Calculated properties

According to r2SCAN, HfZrTi₂Ge₂ [Fmm2] has a DOS near E_F (about ±0.4 eV) of 0.882 states/eV per atom and a mixing enthalpy with respect to I4/mmm HfTiGe and I4/mmm ZrTiGe of 1.249 meV per atom. At the r2SCAN level, La₂PdSi₃ [Fmmm] shows a lattice parameter a of 8.333 Å, a b of 8.829 Å and a c of 14.39 Å. At the HSE06 level, Sc substituting for Mg in MgMo3S4 [P-1] (1 in 4) shows a calculated widest DOS gap near the Fermi level E_F of 1.080 eV, a calculated occupied-unoccupied gap of 0.452 eV, a net magnetic moment of the simulation cell (spin only) of 1 μ_B and a highest spin magnetic moment among all atomic sites of 0.375 μ_B. According to vdW-DF-cx, W₅Al₆ [Cmmm] has a calculated band gap E_g of 0.00 eV.